1. Ag2 Au3 Sn2 (P-1): DFT (r2SCAN) plasma frequency ω$_{p}$ 5.87 eV, √⟨v_F²⟩ 9.52 ×10⁵ m/s, product of electrical resistivity ρ and carrier mean free path λ 14.3 ×10⁻¹⁶ Ω m², plasma frequency along the direction where it is lowest 5.44 eV, largest principal plasma frequency 6.36 eV, ρ × λ (best axis) 12.2 ×10⁻¹⁶ Ω m²
2. Ba3SbO (Cmcm): r²SCAN+rVV10 electron occupation of the 2p subshell per oxygen atom 5.3, centre of gravity of the occupied O 2p states with respect to the Fermi energy -3.58 eV